DFT results

Compound; Space group; Case; Functional; Remark; Result
Ti₂Ni₄CdGa; P4/mmm; -; HSE06 hybrid DFT; -; heat of formation -0.24 eV/atom
SrRu₂S₆; P3̄1m; -; vdW-DF3-opt1; -; atomic volume 18.9 Å³/atom
SnGeSeTe; R-3m; R-3m order with 38% unlike pairs; SOGGA; doubtful: it includes the strain energy of another functional's geometry; E − E(R3̄m order, 25% unlike pairs) 0.084 meV atom⁻¹
TiRhCoZn; F4̄3m; -; DFT (PBEsol); -; lowest Γ-point phonon frequency excluding acoustic modes (imaginary reported as negative) 216.4 cm-1
Ti₄GeC₂P; P6̄m2; uniaxially strained by -0.5% along [112̄0]; r2SCAN meta-GGA; -; avg. transverse strain ε_T 0.110 %
Li₇Ag₂; P3̄1m; -; r2SCAN meta-GGA; -; "crystallographic density D_x 2.773 g/cm³; average nearest-neighbour interatomic distance 2.804 Å; unit cell dimension a 5.101 Å; lattice parameter c 7.024 Å; mean bond length between the Li site and its 12 nearest neighbours 2.934 Å"
Mg2HfTiN4; P-1; P2/m order; PET-OMAD-S (machine-learned potential); -; atomic volume 10.4 Å³/atom
BaAuLiGe₂; I4̄m2; -; TM; -; heat of formation -0.52 eV/atom
Y₂ZrN₃; P3̄m1; -; MACE-MPA-0 (machine-learned potential); -; lowest Γ-point phonon frequency excluding acoustic modes (imaginary reported as negative) 113.1 cm-1
Rh5NiAl6; Cmmm; -; r2SCAN+rVV10; -; heat of formation -1.05 eV/atom
MnPd₄Cu; P1̄; -; DFT (PBEsol); -; "unit cell dimension a 3.679 Å; cell length b 4.732 Å; lattice parameter c 5.481 Å; crystallographic density D_x 10.83 g/cm³; average nearest-neighbour interatomic distance 2.650 Å"
PtTaS2Te2; P3m1; -; r2SCAN+D3(BJ); -; calculated bandgap energy 0.00 eV